DFT results

At the r²SCAN level, Ta4Ru5Al [P4/mmm] shows an average Bader volume per Ta atom of 13.2 Å^3, an average Bader volume per Ru atom of 18.8 Å^3 and an average Bader volume per Al atom of 5.8 Å^3.